[LAK on r2SCAN geometries] amorphous In-Ga oxide (In:Ga = 2:1), O atom (bonded to 2 In and 1 Ga; 3.42 Å from the defect) at an O vacancy (charge 0; the missing O was bonded to 2 In and 2 Ga; nearest metals In at 1.8 Å, Ga at 1.8 Å, In at 2.1 Å, Ga at 2.3 Å and Ga at 3.7 Å) (remark: such values missed their lab check; a learned potential made the glass): ¹⁷O quadrupolar coupling constant C_Q = 5.22 MHz
[ωB97M-V//r2SCAN+rVV10] Mo(CO)6 adsorption on clean P6_3mc ZnO(10-10), undissociated, 0.75 molecules/nm² (remark: not checked against measurements): E_ads (negative for stable adsorption) = -1.43 eV
[PBEsol ΔSCF on r2SCAN+rVV10 geometries] α-cristobalite SiO2(101) with 4.9 single silanols per nm², Y atom (in C10H10Y; bonded to 10 C, and to 2 O of the surface) of the adsorbed product of the step O-H* + YCp3 → O-Y(C5H5)2* + CpH, coverage 0.61 per nm² (remark: not checked against measurements; the product may have lower forms; less sure for a transition metal in a compound): core-level Y 3d5/2 binding-energy shift (relative to Y bonded to 15 C in gaseous YCp3) = -0.35 eV
[HSE06] 4H-SiC, nearest-neighbor Ga_Si–Ti_Si pair, 4H polytype, charge 0, spin 1/2, on the hexagonal site of Si and the quasi-cubic site of Si, about Cs symmetry, nucleus: C with 4 Si at 1.89 to 1.90 Å, 3.0 Å from the atom with the most spin, mean of 2 alike (remark: probably depends on the cell's size): isotropic ¹³C hyperfine coupling constant = 7.71 MHz, b(¹³C) (where A∥ = a + 2b) = 9.44 MHz, site spin magnetisation (Voronoi-cell integration) = 0.084 electrons, l = 0 projected spin population in the atom's PAW sphere = 0.003 electrons, PAW-sphere p spin population of the atom = 0.052 electrons
[PBEsol] zincblende ZnS, nearest-neighbor Si_Zn–V_Zn pair, in the lowest-energy configuration along its migration path (remark: not checked against measurements): defect relaxation volume for q = 0 = -10.4 Å3
[r²SCAN] α-Al2O3 (R-3c), nearest-neighbor Ca_Al–V_O pair, charge +1, atom: O with 3 Al at 1.82 to 1.90 Å and 1 Ca at 2.49 Å, 2.5 Å from the defect: ground-state q_Bader(O) = -1.64 e, change in O Bader charge relative to the perfect crystal = 0.03 e
[HSE06 on r2SCAN geometries] As1 Ga1 (F-43m), O on As's site at the As core of the perfect 60° dislocation, Burgers vector 1/2⟨110⟩, line along ⟨110⟩, glide plane (111), core structure: glide set, with a 5/7 ring and a single period, one defect per 16.0 Å of line (remark: not checked against measurements): most stable charge state at the dislocation core with the Fermi level at mid-gap = 1 e, stable q (bulk site, EF − EV = Eg/2) = 1 e, (+1/-1) transition level above the bulk valence band maximum for the defect in bulk material = 0.97 eV
[ωB97M-V/C-PCM//B3LYP-D4] aqueous oxidation of the Si-H bond of SiH(NH2)2-H (a cluster model of hydrogen-rich nitride or polysilazane) by peracetic acid, explicit solvation by 3 extra waters, 1 molar etchant, oxidation in more than one elementary step (remark: this method missed its lab check): Gibbs free energy of the reactant complex relative to the separated reactants at 25 °C = 36.9 kJ/mol, Gibbs free energy of the intermediate (adduct) relative to the separated reactants at 25 °C = -14.7 kJ/mol, Gibbs free energy change from the free reactants to the second transition state (H–O bond forms as the Si–H and O–O bonds break) at 25 °C = 42.8 kJ/mol, product-complex free energy at 25 °C, referenced to the free reactants = -493.8 kJ/mol
[HSE06 on r2SCAN geometries] a-GaZnO (Ga:Zn = 1:2), O atom (bonded to 1 Ga and 3 Zn; to 1 Ga and 2 Zn without the defect; 2.46 Å from the defect) at interstitial H (charge -1; as H on metal; nearest metals Zn at 1.7 Å, Ga at 1.8 Å, Ga at 2.7 Å, Zn at 2.8 Å and Zn at 3.0 Å) (remark: such values missed their lab check; a learned potential made the glass; usually not the lowest form at this charge; includes a lasting rearrangement of the glass): ¹⁷O quadrupolar coupling constant C_Q = 2.91 MHz
[PBE0-D3(BJ)/SMD//B3LYP-D4] the aqueous cleavage of the Si-O bond of Si(CH3)(OH)2-OSi(OH)3 (a cluster model of a low-k organosilicate) by HO2⁻ (keeping its O-O bond), 3 further explicit waters, etchant at 1 mol/L, associative path (remark: this method missed its lab check): effective activation Gibbs energy at 25 °C (maximum rise above the lowest preceding minimum, reactants included) = 75.8 kJ/mol, decadic logarithm of the Eyring–Polanyi rate per bond in s⁻¹ at 25 °C with etchant at 1 mol dm⁻³ = -0.5
[r2SCAN+rVV10] hydroxylated m-HfO2(-111) with 2.3 terminal OH, 2.3 bridging OH and 2.3 H2O per nm², F atom (bonded to Mo; accepting an H bond from O) of intact adsorbed MoF6, coverage 0.76 × 10¹⁴ cm⁻² (remark: a bond of the surface opens): F–Mo bond length = 1.85 Å, H···acceptor distance of the hydrogen bond accepted from O = 2.06 Å, height h above the top non-H atom of the adsorbate-free slab = 1.1 Å
[HSE06 on r2SCAN geometries] a-InZnO (In:Zn = 1:2), H atom (neighbours Zn at 1.74 Å (which has 3 O), In at 1.95 Å (4 O); nearest O at 2.56 and 2.77 Å) at an O vacancy holding one H (charge +1; as H on metal; the missing O was bonded to 2 In and 2 Zn; nearest metals Zn at 1.9 Å, In at 2.1 Å, In at 2.2 Å, Zn at 2.7 Å and Zn at 3.4 Å) (remark: such values missed their lab check, which had only other elements; a learned potential made the glass; includes a lasting rearrangement of the glass): NQCC C_Q for ²H = 0.046 MHz, electric-field-gradient (EFG) asymmetry η = 0.55
[LAK on r2SCAN geometries] a-InGaO (In:Ga = 3:1), In atom (bonded to 6 O at 2.12 to 2.36 Å) (the lower in coupling of 2 such), no defects, quench #6 (remark: such values missed their lab check, which had only other elements; a learned potential made the glass): C_Q (e²qQ/h) of ¹¹⁵In = -150 MHz
[HSE06] sinoite (Si2N2O), O_N defect, spin state with total moment 0 μB for defect charge +1 and 1 μB for defect charge 0 (remark: one charge is never the lowest (negative U); from an extrapolated curve; such values missed their lab check): reorganization energy in charge state 0, from the optimized geometry of charge state +1 = 3.31 eV
[G0W0@ωB97X-D3(BJ)//ωB97X-D3(BJ)] gaseous ScF, name: scandium monofluoride (remark: not checked against measurements; spin-contaminated): binding energy of occupied level 1, counted from the highest, with levels of like energy grouped = 6.7 eV, binding energy of occupied level 2, counted from the highest, with levels of like energy grouped = 14.2 eV, binding energy of occupied level 3, counted from the highest, with levels of like energy grouped = 14.6 eV, binding energy of occupied level 4, counted from the highest, with levels of like energy grouped = 34.4 eV, binding energy of occupied level 5, counted from the highest, with levels of like energy grouped = 39.9 eV
[r2SCAN+rVV10] bare InAs(110), etch step *InBr2 + HBr(g) → *InBr2-Br + H (on 1 Br) (HBr splitting its H-Br bond; once the site has reacted with 2 HBr), 1.57 nm² cell (remark: the reference surface relaxed to a lower form; the saddle covers only a later part of the step; the site starts with other ligands than the equation's): change in outward dipole moment per cell from the initial surface to the transition state = 0.27 e Å